Simulation summary

Calculations on heavily carbon-doped GaP (F-43m, 1.5×10²¹ dopant atoms/cm³ on 6.25% of the gallium sites) (periodically repeated neutral dopants, lattice constants fixed at the undoped r2SCAN values, no SOC) with TASK on r2SCAN geometries (remark: not checked against measurements) yield a VBM shift upon doping, with host-core alignment of -0.051 eV, an unfolded spectral weight of the valence band maximum of 92 %, a C character at the top of the valence band of 0.9 %, a valence band edge spin splitting (minority minus majority) of 0.031 eV, a doping-induced conduction band edge shift (aligned at the host cores) of -0.096 eV and an unfolded weight at the conduction band edge E_c of 68 %.

With r2SCAN meta-GGA, we obtain for anatase TiO2 (I41/amd) with Ta at 1.56% of the Ti positions and a dopant density of 4.6 × 10²⁰ /cm³ (periodically repeated neutral dopants, lattice constants fixed at the undoped r2SCAN values, no SOC) (remark: not checked against measurements) a VBM shift upon doping, with host-core alignment of -0.025 eV, an unfolded spectral weight of the valence band maximum of 100 %, a Ta character at the top of the valence band of 0.0 %, a doping-induced conduction band edge shift (aligned at the host cores) of 0.009 eV, an unfolded weight at the conduction band edge E_c of 100 % and a Ta character at the bottom of the conduction band of 0.6 %.

Calculations on Ti-doped InGaZnO4 (R3m, 4% of In sites, 4.9×10²⁰ cm⁻³) (Ga and Zn ordered into separate layers, periodic impurities in the neutral charge state, lattice vectors from r2SCAN before doping, SOC off) with TASK on r2SCAN geometries (remark: not checked against measurements; dopant states pin the Fermi level, so the carrier count is an estimate) yield a VBM shift upon doping, with host-core alignment of 0.000 eV, an unfolded spectral weight of the valence band maximum of 99 %, a Ti character at the top of the valence band of 0.0 %, a doping-induced conduction band edge shift (aligned at the host cores) of 0.003 eV, an unfolded weight at the conduction band edge E_c of 99 % and a Ti character at the bottom of the conduction band of 0.7 %.

Calculations on InAlP2 (P-4m2) with Sn on 3.12% of the Al sites (3.4×10²⁰ cm⁻³) (ordered alloy, periodic array of neutral dopants, at the undoped r2SCAN lattice, no spin-orbit coupling) with TASK on r2SCAN geometries (remark: not checked against measurements) yield a VBM shift upon doping, with host-core alignment of -0.009 eV, an unfolded spectral weight of the valence band maximum of 99 %, a Sn character at the top of the valence band of 0.3 %, a valence band edge spin splitting (minority minus majority) of 0.012 eV, a doping-induced conduction band edge shift (aligned at the host cores) of -0.017 eV and an unfolded weight at the conduction band edge E_c of 98 %.

Calculations on AlSb (F-43m) with Mg on 6.25% of the Al sites (1.1×10²¹ cm⁻³) (periodic array of neutral dopants, at the undoped r2SCAN+rVV10 lattice, no spin-orbit coupling) with LAK on r2SCAN geometries (remark: not checked against measurements) yield a VBM shift upon doping, with host-core alignment of 0.111 eV, an unfolded spectral weight of the valence band maximum of 95 %, a Mg character at the top of the valence band of 0.8 %, a doping-induced conduction band edge shift (aligned at the host cores) of 0.089 eV, an unfolded weight at the conduction band edge E_c of 98 % and a Mg character at the bottom of the conduction band of 0.7 %.

With r2SCAN meta-GGA, we obtain for BAs (F-43m) with Se on 3.12% of the As sites (1.1×10²¹ cm⁻³) (periodic array of neutral dopants, at the undoped r2SCAN lattice, no spin-orbit coupling) (remark: not checked against measurements) a VBM shift upon doping, with host-core alignment of -0.075 eV, an unfolded spectral weight of the valence band maximum of 99 %, a Se character at the top of the valence band of 1.3 %, a doping-induced conduction band edge shift (aligned at the host cores) of -0.097 eV, an unfolded weight at the conduction band edge E_c of 97 % and a Se character at the bottom of the conduction band of 4.6 %.

Calculations on SiGe (space group F-43m) doped with V to 1.5×10²¹ cm⁻³ (6.25% substitution of Si) (neutral dopants arranged periodically in an ordered alloy, fixed undoped r2SCAN cell, without spin-orbit interaction) with TASK on r2SCAN geometries (remark: not checked against measurements) yield a VBM shift upon doping, with host-core alignment of -0.132 eV, an unfolded spectral weight of the valence band maximum of 75 %, a V character at the top of the valence band of 17 % and a valence band edge spin splitting (minority minus majority) of 0.433 eV.

With r2SCAN meta-GGA, we obtain for Pb-substituted 4H-SiC (P63mc, 2.78% of C atoms replaced, dopant density 1.3×10²¹ cm⁻³) (ordered array of neutral impurities on hexagonal (h) sites, 4 nearest-neighbor Si, pure host's r2SCAN lattice, local symmetry 3m, spin-orbit coupling neglected) (remark: not checked against measurements; another form is close in energy, and other methods may prefer it) a VBM shift upon doping, with host-core alignment of -0.211 eV, an unfolded spectral weight of the valence band maximum of 78 %, a Pb character at the top of the valence band of 1.2 %, a doping-induced conduction band edge shift (aligned at the host cores) of -0.063 eV, an unfolded weight at the conduction band edge E_c of 89 % and a Pb character at the bottom of the conduction band of 5.6 %.

With LAK on r2SCAN geometries, we obtain for BAs (F-43m) with Ge on 3.12% of the As sites (1.1×10²¹ cm⁻³) (periodic array of neutral dopants, at the undoped r2SCAN lattice, no spin-orbit coupling) (remark: not checked against measurements) a VBM shift upon doping, with host-core alignment of 0.150 eV, an unfolded spectral weight of the valence band maximum of 97 %, a Ge character at the top of the valence band of 4.2 %, a doping-induced conduction band edge shift (aligned at the host cores) of 0.078 eV, an unfolded weight at the conduction band edge E_c of 99 % and a Ge character at the bottom of the conduction band of 1.0 %.

With LAK on r2SCAN geometries, we obtain for P-4m2 InAlP2 doped with 1.4×10²¹ cm⁻³ Mg (12.5% of the In sites) (neutral dopants arranged periodically in an ordered alloy, fixed undoped r2SCAN cell, without spin-orbit interaction) (remark: not checked against measurements) a VBM shift upon doping, with host-core alignment of 0.064 eV, an unfolded spectral weight of the valence band maximum of 97 %, a Mg character at the top of the valence band of 0.7 %, a doping-induced conduction band edge shift (aligned at the host cores) of 0.114 eV, an unfolded weight at the conduction band edge E_c of 99 % and a Mg character at the bottom of the conduction band of 1.1 %.

With TASK on r2SCAN geometries, we obtain for Si3Ge (P-4m2) with B on 0.521% of the Si sites (1.9×10²⁰ cm⁻³) (ordered alloy, periodic array of neutral dopants, site beside 4 Si, at the undoped r2SCAN lattice, site symmetry -42m, no spin-orbit coupling) (remark: not checked against measurements; another form is close in energy, and other methods may prefer it) a VBM shift upon doping, with host-core alignment of 0.029 eV, an unfolded spectral weight of the valence band maximum of 99 %, a B character at the top of the valence band of 0.8 %, a doping-induced conduction band edge shift (aligned at the host cores) of 0.009 eV, an unfolded weight at the conduction band edge E_c of 100 % and a B character at the bottom of the conduction band of 0.0 %.

With LAK on r2SCAN geometries, we obtain for heavily carbon-doped BAs (F-43m, 1.1×10²¹ dopant atoms/cm³ on 3.12% of the boron sites) (periodically repeated neutral dopants, lattice constants fixed at the undoped r2SCAN values, no SOC) (remark: not checked against measurements) a VBM shift upon doping, with host-core alignment of -0.067 eV, an unfolded spectral weight of the valence band maximum of 99 %, a C character at the top of the valence band of 1.5 %, a doping-induced conduction band edge shift (aligned at the host cores) of -0.128 eV, an unfolded weight at the conduction band edge E_c of 90 % and a C character at the bottom of the conduction band of 6.2 %.

With LAK on r2SCAN geometries, we obtain for tellurium-doped AlAs (F-43m) with a dopant concentration of 6.8×10²⁰ atoms/cm³ (3.12% of the arsenic replaced) (periodically repeated neutral dopants, lattice constants fixed at the undoped r2SCAN values, no SOC) (remark: not checked against measurements) a VBM shift upon doping, with host-core alignment of -0.049 eV, an unfolded spectral weight of the valence band maximum of 100 %, a Te character at the top of the valence band of 2.7 %, a doping-induced conduction band edge shift (aligned at the host cores) of -0.048 eV, an unfolded weight at the conduction band edge E_c of 99 % and a Te character at the bottom of the conduction band of 2.9 %.

With LAK on r2SCAN geometries, we obtain for nitrogen-doped ZnSe (F-43m) with a dopant concentration of 3.4×10²⁰ atoms/cm³ (1.56% of the selenium replaced) (periodically repeated neutral dopants, lattice constants fixed at the undoped r2SCAN values, no SOC) (remark: not checked against measurements) a VBM shift upon doping, with host-core alignment of 0.020 eV, an unfolded spectral weight of the valence band maximum of 97 %, a N character at the top of the valence band of 2.2 %, a doping-induced conduction band edge shift (aligned at the host cores) of -0.072 eV, an unfolded weight at the conduction band edge E_c of 96 % and a N character at the bottom of the conduction band of 1.6 %.

Calculations on 2H-WS2 (P63/mmc) with Se on 2.08% of the S sites (7.7×10²⁰ cm⁻³) (bulk layered crystal, periodic array of neutral dopants, at the undoped r2SCAN+rVV10 lattice, no spin-orbit coupling) with HSE06 on r2SCAN+rVV10 geometries (remark: not checked against measurements) yield a VBM shift upon doping, with host-core alignment of -0.001 eV, an unfolded spectral weight of the valence band maximum of 100 %, a Se character at the top of the valence band of 0.5 %, a doping-induced conduction band edge shift (aligned at the host cores) of -0.012 eV, an unfolded weight at the conduction band edge E_c of 100 % and a Se character at the bottom of the conduction band of 1.3 %.

Calculations on HfS2 (P-3m1) with Ta on 2.08% of the Hf sites (3.1×10²⁰ cm⁻³) (bulk layered crystal, periodic array of neutral dopants, at the undoped r2SCAN+rVV10 lattice, no spin-orbit coupling) with r2SCAN on r2SCAN+rVV10 geometries (remark: not checked against measurements; its carriers are neither clearly free nor bound) yield a VBM shift upon doping, with host-core alignment of -0.008 eV, an unfolded spectral weight of the valence band maximum of 100 %, a Ta character at the top of the valence band of 0.0 % and a valence band edge spin splitting (minority minus majority) of 0.002 eV.